First-principles data

W diffusion along the Σ5 (310)[001] symmetric tilt grain boundary in bcc Mo was studied in PBEsol (remark: the same calculation in r2SCAN missed its lab check), where its segregation energy from the Mo lattice interior, most stable bulk site as reference (negative = stable segregation) equals 0.00 eV.